formula, space group, method, result
Sc₃TlO, "Pm-3m, no. 221", r2SCAN+rVV10, elongation of the equilibrium morphology 1; flatness of the equilibrium crystal habit 1; relative area of the most exposed facet family in the Wulff construction 40 %; weighted surface energy γ̄ (Wulff shape) 1.411 J m⁻²; 5 nm particle formation energy -1.387 eV atom⁻¹; equilibrium morphology sphericity 0.95
ordered Sn₀.₇₅Si₀.₂₅, "P-4m2, no. 115", r2SCAN+rVV10, elongation of the equilibrium morphology 1; flatness of the equilibrium crystal habit 1.04; weighted surface energy γ̄ (Wulff shape) 0.86 J m⁻²; 5 nm particle formation energy 0.309 eV atom⁻¹; equilibrium morphology sphericity 0.97; contribution of {001} to the surface area of the equilibrium crystal shape (ECS) 1 %
ScCrC₂, "P6₃/mmc, no. 194", r²SCAN, elongation of the equilibrium morphology 1.19; flatness of the equilibrium crystal habit 1; relative area of the most exposed facet family in the Wulff construction 40 %; weighted surface energy γ̄ (Wulff shape) 2.07 J m⁻²; 5 nm particle formation energy -0.216 eV atom⁻¹; equilibrium morphology sphericity 0.95
Sc₅Si₂Te₂, "Cmce, no. 64", r²SCAN, elongation of the equilibrium morphology 1; flatness of the equilibrium crystal habit 2.328; relative area of the most exposed facet family in the Wulff construction 53 %; weighted surface energy γ̄ (Wulff shape) 0.72 J m⁻²; 5 nm particle formation energy -0.919 eV atom⁻¹; equilibrium morphology sphericity 0.81
LiCaMgSiN₃, "C2/m, no. 12", r2SCAN+rVV10, elongation of the equilibrium morphology 1.16; flatness of the equilibrium crystal habit 1.057; relative area of the most exposed facet family in the Wulff construction 24 %; weighted surface energy γ̄ (Wulff shape) 1.51 J m⁻²; 5 nm particle formation energy -1.109 eV atom⁻¹; equilibrium morphology sphericity 0.93
ordered Mg₀.₂₅Cd₀.₇₅Se, "P-43m, no. 215", r2SCAN+rVV10, elongation of the equilibrium morphology 1; flatness of the equilibrium crystal habit 1; relative area of the most exposed facet family in the Wulff construction 91 %; weighted surface energy γ̄ (Wulff shape) 0.525 J m⁻²; 5 nm particle formation energy -0.787 eV atom⁻¹; equilibrium morphology sphericity 0.92
ScTi₂N₂, "Immm, no. 71", r²SCAN, elongation of the equilibrium morphology 1.16; flatness of the equilibrium crystal habit 1.01; relative area of the most exposed facet family in the Wulff construction 62 %; weighted surface energy γ̄ (Wulff shape) 1.72 J m⁻²; 5 nm particle formation energy -1.506 eV atom⁻¹; equilibrium morphology sphericity 0.83
Hf4ZnN2, Cmcm, r²SCAN, elongation of the equilibrium morphology 1.09; flatness of the equilibrium crystal habit 1.01; relative area of the most exposed facet family in the Wulff construction 43 %; weighted surface energy γ̄ (Wulff shape) 2.08 J m⁻²; 5 nm particle formation energy -0.986 eV atom⁻¹; equilibrium morphology sphericity 0.92